Calculated properties

crystal	space group	case	functional	remark	result
Ta2Si	I4/mcm	free-standing 0.49 nm diameter [001] nanowire, 6 atoms per repeat, as Ta4Si2	PBEsol on rescaled r²SCAN geometries	not checked against measurements; run without spin, though it may be magnetic	excess energy over the bulk crystal (0 K) 2.552 eV/atom; excess energy per nominal surface area (0 K) 3.17 J/m²
the reaction HCOOH* → COOH* + H* on Ir(111) precovered with 3.1 acac per nm²	-	1.61 nm² cell, acac: acetylacetonate	harmonic transition-state theory on RPBE//rev-vdW-DF2	the layer has a lower arrangement that the search missed; counts from the reactant's rearranged layer; the top may be too high, as its layer is in a higher form than the reactant's; the search may have missed a lower arrangement of the layer; any barrier to entering the layer is left out	log10 of the reaction probability per collision from the gas (300 °C, if the layer doesn't block it) -20.2
monoclinic Ga2O3	-	(Ti_Ga–V_Ga) defect complex, charge +1, spin 1/2, on the Ga site with 4 O at a mean 1.84 Å and the Ga site with 4 O at a mean 1.84 Å, about C2 symmetry, nucleus: O with 4 Ga at 1.88 to 2.10 Å, 2.79 Å from the atom with the most spin, mean of 2 alike	r²SCAN on HSE06 geometries	the ground state is unsure; may be spin-contaminated	quadrupole coupling eQVzz/h of ¹⁷O -2.17 MHz; net spin on the atom (in its Voronoi cell) 0.027 electrons
gaseous GaCl2(iPr-amd)	-	name: dichloro(N,N'-diisopropylacetamidinato)gallium	ωB97M-V//ωB97X-D3(BJ)	not checked against measurements	vertical ionization energy 8.33 eV; adiabatic ionization energy 7.99 eV; adiabatic electron affinity 0.30 eV; anion vertical detachment energy 2.19 eV
amorphous InGaZnO_x (In/Ga/Zn molar ratio 1/4/1)	-	In atom (neighbours O at 2.06, 2.12 and 2.28 Å; nearest metal Ga at 2.80 Å; 1.72 Å from the defect) at an O vacancy with one H 3.0 Å away (charge 0; as a hydroxyl; the missing O was bonded to 1 In and 2 Ga; the metals nearest to the vacant site are Ga at 1.4 Å, In at 1.7 Å, Ga at 1.7 Å, Ga at 3.3 Å and Ga at 3.4 Å)	r²SCAN	a learned potential made the glass; it may ionize in a larger cell	net s spin on the atom (in its PAW sphere) 0.115 electrons; net p spin on the atom (in its PAW sphere) 0.039 electrons; net d spin on the atom (in its PAW sphere) -0.001 electrons
gaseous InCl(PH3)	-	name: chloro(phosphine)indium	binary-encounter-Bethe (BEB) theory on Hartree-Fock orbitals with an ωB97M-V threshold	this method missed its lab check	peak total electron-impact ionization cross section 12.5 Å²
pristine CoSi2(111) terminated by a complete Si–Co–Si triple layer	-	N atom (bonded to N and C, and to Si of the surface) of intact adsorbed benzotriazole, coverage 0.91 per nm²	r²SCAN+rVV10	-	bond length N-N 1.33 Å; bond length N-C 1.37 Å; bond length N-Si (to the surface) 1.86 Å; height above the adsorbate-free surface's top heavy atom 1.6 Å
zinc-blende GaAs	F-43m	O on As's site next to Te on As's site, charge +1, spin 1/2, about C1 symmetry, nucleus: Ga with 4 As at 2.45 Å, 4.05 Å from the atom with the most spin, the higher in isotropic coupling's size of 2 such	HSE	this charge is never the stable one	net spin on the atom (in its Voronoi cell) 0.025 electrons; net s spin on the atom (in its PAW sphere) 0.008 electrons; net p spin on the atom (in its PAW sphere) 0.011 electrons; net d spin on the atom (in its PAW sphere) 0.003 electrons
gaseous InMe2(OH2)	-	name: aquadimethylindium	G0W0@ωB97X-D3(BJ)//ωB97X-D3(BJ)	not checked against measurements	binding energy of occupied level 1 (counted from the highest, with levels of like energy grouped) 6.5 eV; binding energy of occupied level 2 (counted from the highest, with levels of like energy grouped) 8.7 eV; binding energy of occupied level 3 (counted from the highest, with levels of like energy grouped) 9.2 eV; binding energy of occupied level 4 (counted from the highest, with levels of like energy grouped) 11.3 eV; binding energy of occupied level 5 (counted from the highest, with levels of like energy grouped) 11.9 eV; binding energy of occupied level 6 (counted from the highest, with levels of like energy grouped) 13.3 eV
substitutional Hf on the Si site near the Si3N4 surface covered with SiO2	-	1.3 Å into the amorphous SiO2 from interface 2, at a site bonded to 1 N + 3 O, Fermi level at the VBM of amorphous Si3N4, against hcp Hf and Si	HISS	one site in one model; a hybrid's energy for a metal is a doubtful reference; not checked against measurements	formation energy (charge 0) -1.14 eV
Mo(111) with subsurface interstitial H	-	the most weakly bound atom of an adsorbed layer of 9.7 H atoms/nm² (5 per cell), with the others left on the surface, most stable site up to 2.15 Å deep	rev-vdW-DF2	this method missed its lab check on pure metals	energy relative to H on the surface 0.94 eV
reaction in which ClO⁻ in water oxidizes the silicon–silicon bond of the Si model cluster SiF3-SiH3	-	3 further explicit waters, etchant at 1 mol/L, a second alternative to the lowest path found, multistep oxidation	ωB97M-V/SMD//B3LYP-D4	this method missed its lab check; rough, as a constrained structure stands in for a saddle; only the oxidant's O transfer was searched, and its Cl transfer may be much faster	Gibbs energy barrier at 25 °C (largest rise from the reactants or any minimum reached first) 64.2 kJ/mol
wurtzite AlN	-	Sb_N, net spin 0 μB at charge 0 and 1 μB at charge -1	HISS	such barriers missed their lab check, and real ones can be far lower	classical capture barrier from the configuration-coordinate curves (electron capture at charge 0) 0.15 eV
bare In0.5Ga0.5As(110) surface	-	O atom (bonded to As and 2 Ga of the surface) of reacted O3 (split into O2 (on As and Ga) and O (on As and Ga)), coverage 0.69 per nm²	HSE06 ΔSCF on r²SCAN+rVV10 geometries	not checked against measurements; the alloy is an ordered stand-in; other products may be lower	core-level O 1s binding-energy shift (relative to O bonded to O in gaseous O3) -6.26 eV
fluorinated rutile SnO2(110) surface with F coverage of 9.3 nm⁻²	-	reaction Sn* + 4 F* + 2 THF(g) → Sn vacancy + SnF4(THF)2(g) at a top Sn atom (originally bonded to 5 O and 1 F), 1.29 nm² cell	HSE06-D3(BJ)//r²SCAN+rVV10	not checked against measurements; sensitive to the slab's thickness	overall reaction energy per atom removed 3.88 eV
alpha-Al2O3	-	C_i, charge -2, no free-carrier scattering, averaged over directions	r²SCAN + T-matrix and Boltzmann transport	this method missed its lab check on dopants that give free carriers; the defect's scattering is probably a little low	threshold defect concentration (lowering the lattice thermal conductivity at 300 K by 10%) 2.1e+19 cm⁻³; threshold defect concentration (lowering the lattice thermal conductivity at 300 K by 50%) 3.1e+20 cm⁻³
clean Rh(111)	-	F atom (in F5W; bonded to W, and to Rh of the surface; one of 2 alike) of the adsorbed product of the step WF6 → WF5* + F*, coverage 1.01 per nm²	r²SCAN+rVV10	the product may have lower forms	bond length F-W 1.96 Å; bond length F-Rh (to the surface) 2.26 Å; height above the adsorbate-free surface's top heavy atom 2.2 Å
tetragonal (P42/nmc) ZrO2 co-doped with 6.25 at.% Y and 6.25 at.% V (cation basis)	-	stress-free, one quasi-random Zr28Y2V2O64 cell	r²SCAN+rVV10	not checked against measurements	Hill bulk modulus 177 GPa; Hill shear modulus 53 GPa
zinc-blende GaP	F-43m	vanadium (V, which isn't a vacancy) on Ga's site, net spin 2 μB at charge 0 and 3 μB at charge -1	HSE	such energies were too low in their lab check	vertical emission energy if radiative (electron capture at charge 0) 0.47 eV; vertical photoionization energy (electron release from charge -1) 0.85 eV; vertical emission energy if radiative (hole capture at charge -1) 1.41 eV; vertical photoionization energy (hole release from charge 0) 1.79 eV
hcp Ru(0001) / 4 atomic planes of bcc Nb(110) / hcp Ru(0001) junction	-	listed from the bottom up, matched at 11:9:11 surface cells, strained by up to 0.2%, each crystal's close-packed rows turned from the last one's by 5° then 5°	RPBE	the same calculation in r2SCAN missed its lab check; an idealized interface	work of adhesion (between the Nb and the upper Ru) 4.17 J/m²
bare InAs(110) surface	-	In atom (in C2H6In; bonded to 2 C, and to As of the surface) of the adsorbed product of the step InMe3 → InMe2* + Me*, coverage 0.64 per nm²	HSE06 ΔSCF on r²SCAN+rVV10 geometries	not checked against measurements; the product may have lower forms	core-level In 3d5/2 binding-energy shift (relative to In bonded to 3 C in gaseous InMe3) -0.89 eV
amorphous InGaZnO_x (In/Ga/Zn molar ratio 3/2/1)	-	Ga atom (bonded to 5 O; 3.46 Å from the defect) at an O vacancy holding one H (charge +1; as H on metal; the missing O was bonded to 3 In and 1 Ga; nearest metals In at 2.1 Å, In at 2.3 Å, In at 2.3 Å, Ga at 2.4 Å and Ga at 3.7 Å)	LAK on r²SCAN geometries	such values missed their lab check; a learned potential made the glass	quadrupole coupling C_Q of ⁷¹Ga -28.2 MHz
cubic BN	F-43m, No. 216	N_B, charge -1, spin 1/2, about Cs symmetry, nucleus: N with 2 N at 1.43 Å, part of the defect, 1.9 Å from the atom with the most spin	HSE	-	net p spin on the atom (in its PAW sphere) 0.259 electrons
tetragonal intermetallic NbAl3	I4/mmm, No. 139	Ti_Nb	r²SCAN	not checked against measurements	solution energy (against bulk Ti and bulk Nb) 0.27 eV